CaFeO2 (space group P4/mmm, #123) by DFT-PBE → total magnetic moment per atom 0.74 μB per atom
Y3Sc4GaN8 (space group Pmmm) by DFT (LDA) (remark: doubtful: the gap is so narrow that the bands may be crossed or inverted) → calculated minimum direct energy gap 0.038 eV
O7Sc2Ti2 (space group C2/m, #12), +1.5% (010) biaxial strain by DFT-r2SCAN (remark: doubtful) → directionally averaged hole effective mass (harmonic mean) 1.577 m₀
beta-germanium tetrabromide, +3% (001) biaxial strain by r2SCAN+D3(BJ) → elastic strain energy 2.159 meV/atom, mean in-plane normal stress in the tension-positive convention 0.351 GPa
ordered Hf0.25Zr0.75O2 (space group R-3m, #166) by MACE-MPA-0 (machine-learned potential) → stiffness matrix element C44 158.9 GPa
palladium by DFT (LDA) → stiffness matrix element C44 79.99 GPa [expt.: C44 = 71.2 GPa (fcc, 0 K)]
wurtzite silicon carbide, +1.5% (0001) biaxial strain by DFT (LDA) → calculated band gap 2.23 eV [expt.: unstrained SiC (2H, P63mc): band gap = 3.3 eV (298 K, indirect, approximate)]
ordered Ge0.5Si0.5O2 (space group I41md, #109) by optB88-vdW → directionally averaged hole effective mass (harmonic mean) 1.341 m₀
BST50 (space group Cm, #8), +1.5% (001) biaxial strain by DFT-PBE → unit-cell parameter a 5.765 Å, b-axis length 5.744 Å, c 7.876 Å, density 5.306 g/cm^3, average nearest-neighbour interatomic distance 2.054 Å, minimum first-shell distance around Sr 2.647 Å
Pt2Cu3Al5 (space group P4/mmm) by DFT-r2SCAN → bulk modulus B_0 156 GPa
AlIn6N7 (space group C2/m, #12) by r2SCAN+SOC (remark: doubtful: it includes the strain energy of another functional's geometry) → ΔE_f -0.06 eV atom⁻¹
AgLaPbSb (space group P4/nmm, #129) by DFT (LDA) → ΔE_f -0.56 eV atom⁻¹